Calculated properties

Q: What does transition-state theory on rev-vdW-DF2//r2SCAN+rVV10 give for the reaction O-H* + Mo(NMe2)4 → O-Mo(NMe2)3* + HNMe2 (Mo(NMe2)4 = tetrakis(dimethylamido)molybdenum) at a full inhibitor layer of acetic acid (bound by AcOH + OH* → C2H3O2* + H2O; 3.4 per nm²), less one molecule per cell, on a-SiO2 (4.1 OH/nm²) (1.45 nm² periodic slab, gas held at 10 Pa) (remark: not checked against measurements; one patch of a glass that a learned potential made; the slab has a lower form; with estimated vibrations)?
A: The Arrhenius activation energy for product desorption into the gas phase at 250 °C is 0.74 eV and the 250 °C desorption rate constant of the gaseous product, as log10(k/s⁻¹) is 11.8.